Task: estimate the HSE06 on r2SCAN geometries result for an O atom (bonded to 1 In, 2 Ga and 1 Zn at 1.92 to 2.08 Å) in amorphous InGaZnO4 (sample 6, generated by quenching, no defect introduced) (remark: such values missed their lab check; a learned potential made the glass).
Answer: NQCC C_Q for ¹⁷O 1.07 MHz